Calculated properties

HfZrNbN3(11-20) in P3m1, 6.3 Å film by PBEsol => vacuum work function 3.19 eV
MoSi2-type Hf2Cu(001), 16.5 Å film by r2SCAN => vacuum work function 3.85 eV
ruthenium, (111)-oriented slab, about 13 Å thick, with Ni for the outermost Ru by LDA => vacuum work function 5.08 eV
CaF2-type PtGa2(110), 8.4 Å film by PBEsol => vacuum work function 4.60 eV
Hf2PtCu in P4/mmm, (110) surface, 9.4 Å film by r2SCAN => vacuum work function 4.09 eV
BiSbSe2Te, P at the Se position (P_Se) (next to 1 Bi and 2 Sb) in a sheet, 1 in 8 by RPBE+D3 => vacuum work function 5.38 eV
Pt2GeSi in Pmn21, (100) surface, 9.1 Å film by RPBE => vacuum work function 4.72 eV
copper monotelluride(110) in Fm-3m, 3.8 Å film by PBE+D3(BJ) => vacuum work function 4.82 eV
Pb3Sn, (0001)-oriented slab, about 11 Å thick, with In for the outermost Pb by r2SCAN (remark: doubtful) => vacuum work function 4.26 eV
IrTe2, (100) film, about 10 Å thick, with Se for the outermost Te by PBE => vacuum work function 5.11 eV
RuNiAl2(110) in P4/mmm, 8.4 Å film by PBEsol => vacuum work function 4.89 eV
CaNi2Si(10-10) in P6_3/mmc, 10.3 Å film by LDA => vacuum work function 3.87 eV
1T-titanium diselenide in P-3m1, two-dimensional (2D) nanosheet, 1 layer by r2SCAN => vacuum work function 5.43 eV
Fe2PBr in P4mm, two-dimensional (2D) nanosheet, 4 layers by LDA (remark: doubtful) => vacuum work function 4.25 eV
GeBi2Te4, neutral Te-on-Bi antisite defect (Te_Bi) in a sheet, under +1% of biaxial strain in its plane, 28-atom cell by PW91 => vacuum work function 4.40 eV
alpha-Sr2CrO4(001), 18.8 Å film by PBEsol+U => vacuum work function 3.38 eV
TiMoN in I41md, (110) surface, 5.9 Å film by PBE => vacuum work function 3.52 eV
PtAl(110) in P4/mmm, 4.5 Å film by LDA => vacuum work function 5.17 eV
wilkmanite (trinickel tetraselenide) in C2/m, (001)-oriented surface, 15.8 Å film by BLYP => vacuum work function 4.83 eV
yttrium monochloride, two-dimensional (2D) nanosheet by LDA => vacuum work function 4.86 eV
dihafnium silicide(101) in I4/mcm, 4.0 Å film by LDA => vacuum work function 3.89 eV
δ-tungsten mononitride(11-20), 14.3 Å film by WC => vacuum work function 4.30 eV; vs lab value: WN (phase not stated): work function = 5 eV (capacitor top electrode material)
ZrSiC2(11-20) in R3m, 4.9 Å film by LDA => vacuum work function 3.86 eV
tungsten dinitride(11-20) in P-6m2, 7.2 Å film by r2SCAN => vacuum work function 3.80 eV
B27 titanium monosilicide(100), 13.1 Å film by PW91 => vacuum work function 2.71 eV
Heusler VCo2Al(110), 8.0 Å film by r2SCAN (remark: doubtful) => vacuum work function 4.72 eV
HfWO4(010) in Cmmm, 10.4 Å film by WC => vacuum work function 3.21 eV
silver, (001)-oriented slab, about 12 Å thick, with Pt for the outermost Ag by PBE => vacuum work function 5.75 eV
MoSeTe in Pnma, two-dimensional (2D) nanosheet, 2 layers by LDA => vacuum work function 4.75 eV
Ni2P in P-62m, (10-10) surface, 15.1 Å film by LDA => vacuum work function 5.13 eV
Co2PtSi6 in P-3m1, (10-10) surface, 9.9 Å film by r2SCAN => vacuum work function 5.03 eV
fct iron platinum(110), 11.4 Å film by PBEsol => vacuum work function 5.03 eV